Simulation summary

BaRhAl6 in P4/mmm, #123, Ga-on-Al substitution (next to 5 Al), 1-in-24 replacement by r2SCAN => lattice parameter a 4.361 Å, length of lattice vector c 8.575 Å, average distance from the dopant site to its 5 nearest neighbors 2.680 Å, per-atom volume change ΔV/V_0 -0.425 %
Ti2Cr in I4/mmm, #139 by PET-OMat-S (machine-learned potential) (remark: without LO-TO splitting) => ω_max(Γ) 277 1/cm
indium monosulfide in Pnnm, #58, Te-on-In substitution, with 12.5% tellurium by PBEsol => theoretical energy of the lowest unoccupied state relative to the highest occupied state 0.000 eV
Co4PdNi in P-6m2, (11-20) surface, 3.8 Å film by WC => DOS near E_F (about ±0.2 eV) 1.324 states/eV per atom, spin polarization P close to the Fermi level -73.67 %, largest atomic spin magnetic moment 1.988 μ_B
MgSnPAs(010) surface in Cc, #9, film thickness 4.2 Å by r2SCAN => theoretical smallest valence-to-conduction band gap at the same k-point 1.732 eV
Ti3In in Fm-3m, #225, neutral interstitial N atom, 32-atom supercell, Ti-rich conditions by r2SCAN+rVV10 (remark: doubtful: it includes the strain energy of another functional's geometry) => E_f -2.70 eV
chalcopyrite CuBS2, Bi-on-Cu substitution, 1-in-8 replacement by LDA (remark: doubtful) => total magnetic moment per cell 0.252 μ_B, largest atomic spin magnetic moment 0.042 μ_B
A15 Nb3In, Ni-on-In substitution, 1-in-8 replacement by r2SCAN => lattice parameter a 5.279 Å, average distance from the dopant site to its 12 nearest neighbors 2.866 Å, per-atom volume change ΔV/V_0 -1.567 %